[DFT-r2SCAN] Sr2Rh2Zn in Immm, #71: Sr 4d PDOS at EF (states/eV/Sr atom) = 0.26, Rh 4d PDOS at EF (states/eV/Rh atom) = 0.46, Zn 3d PDOS at EF (states/eV/Zn atom) = 0.015
[DFT-r2SCAN] SrY3(BO3)4 in R32, #155: Sr 4d PDOS at EF (states/eV/Sr atom) = 0.069, Y 4d PDOS at EF (states/eV/Y atom) = 0.067, B 2p PDOS at EF (states/eV/B atom) = 0.008, O 2p PDOS at EF (states/eV/O atom) = 0.72
[DFT-r2SCAN] RhPd4In5 in P4/mmm: Rh 4d PDOS at EF (states/eV/Rh atom) = 0.85, Pd 4d PDOS at EF (states/eV/Pd atom) = 0.21, In 5s PDOS at EF (states/eV/In atom) = 0.069, In 5p PDOS at EF (states/eV/In atom) = 0.31
[DFT-r2SCAN] CaYPd2In4 in Amm2, #38: Ca 3d PDOS at EF (states/eV/Ca atom) = 0.32, Y 4d PDOS at EF (states/eV/Y atom) = 0.77, Pd 4d PDOS at EF (states/eV/Pd atom) = 0.15, In 5s PDOS at EF (states/eV/In atom) = 0.055, In 5p PDOS at EF (states/eV/In atom) = 0.40
[r2SCAN+rVV10] Ba5La3S8 in R-3m, #166: Ba 5d PDOS at EF (states/eV/Ba atom) = 0.49, La 5d PDOS at EF (states/eV/La atom) = 0.79, La 4f PDOS at EF (states/eV/La atom) = 0.12, S 3p PDOS at EF (states/eV/S atom) = 0.042
[DFT-r2SCAN] Ca3Au2In9 in Immm, #71: Ca 3d PDOS at EF (states/eV/Ca atom) = 0.28, Au 5d PDOS at EF (states/eV/Au atom) = 0.069, In 5s PDOS at EF (states/eV/In atom) = 0.059, In 5p PDOS at EF (states/eV/In atom) = 0.22
[DFT-r2SCAN] Cu3WSe4 in P-43m, #215: Cu 3d PDOS at EF (states/eV/Cu atom) = 0.20, W 5d PDOS at EF (states/eV/W atom) = 2.05, Se 4p PDOS at EF (states/eV/Se atom) = 0.36
[DFT-r2SCAN] Ag2AuTe3 in Immm, #71: Ag 4d PDOS at EF (states/eV/Ag atom) = 0.13, Au 5d PDOS at EF (states/eV/Au atom) = 0.22, Te 5s PDOS at EF (states/eV/Te atom) = 0.013, Te 5p PDOS at EF (states/eV/Te atom) = 0.71
[r2SCAN+U] BaMg4Mn6O15 in Im-3m, #229: Ba 5d PDOS at EF (states/eV/Ba atom) = 0.014, Mn 3d PDOS at EF (states/eV/Mn atom) = 0.12, O 2p PDOS at EF (states/eV/O atom) = 0.053
[DFT-r2SCAN] Ti3TaRu4 in I4/mmm: Ti 3d PDOS at EF (states/eV/Ti atom) = 0.39, Ta 5d PDOS at EF (states/eV/Ta atom) = 0.32, Ru 4d PDOS at EF (states/eV/Ru atom) = 0.16
[DFT-r2SCAN] ScCoIrAl in F-43m, #216: Sc 3d PDOS at EF (states/eV/Sc atom) = 0.086, Co 3d PDOS at EF (states/eV/Co atom) = 0.15, Ir 5d PDOS at EF (states/eV/Ir atom) = 0.078, Al 3p PDOS at EF (states/eV/Al atom) = 0.036
[DFT-r2SCAN] ScPtGaGe in Amm2, #38: Sc 3d PDOS at EF (states/eV/Sc atom) = 0.67, Pt 5d PDOS at EF (states/eV/Pt atom) = 0.28, Ga 4s PDOS at EF (states/eV/Ga atom) = 0.096, Ga 4p PDOS at EF (states/eV/Ga atom) = 0.20, Ge 4s PDOS at EF (states/eV/Ge atom) = 0.086, Ge 4p PDOS at EF (states/eV/Ge atom) = 0.17
[DFT-r2SCAN] ZrRhIrIn in I-4m2: Zr 4d PDOS at EF (states/eV/Zr atom) = 0.28, Rh 4d PDOS at EF (states/eV/Rh atom) = 0.24, Ir 5d PDOS at EF (states/eV/Ir atom) = 0.19, In 5s PDOS at EF (states/eV/In atom) = 0.019, In 5p PDOS at EF (states/eV/In atom) = 0.17
[DFT-r2SCAN] Sr4Pt2Ag in R-3m, #166: Sr 4d PDOS at EF (states/eV/Sr atom) = 0.66, Pt 5d PDOS at EF (states/eV/Pt atom) = 0.13, Ag 4d PDOS at EF (states/eV/Ag atom) = 0.011
[DFT-r2SCAN] Sc2CuSi in P2_1/m, #11: Sc 3d PDOS at EF (states/eV/Sc atom) = 0.93, Cu 3d PDOS at EF (states/eV/Cu atom) = 0.094, Si 3p PDOS at EF (states/eV/Si atom) = 0.10
[r2SCAN+rVV10] TlCuMnTe2Se in P21/m: Tl 6s PDOS at EF (states/eV/Tl atom) = 0.077, Tl 6p PDOS at EF (states/eV/Tl atom) = 0.12, Cu 3d PDOS at EF (states/eV/Cu atom) = 0.21, Mn 3d PDOS at EF (states/eV/Mn atom) = 0.26, Te 5s PDOS at EF (states/eV/Te atom) = 0.011, Te 5p PDOS at EF (states/eV/Te atom) = 0.51